ωB97X-D3(BJ) run on gaseous CrO2, name: chromium dioxide finished: Cr-O distance (center to ligand) = 1.582 Å, O-Cr-O angle = 134 degrees
rev-vdW-DF2 run on 1-dimethylamino-2-propanol adsorbed on bare Cu(111), coverage 1.14 per nm², intact finished: shortest bond from adsorbate N to surface Cu = 2.28 Å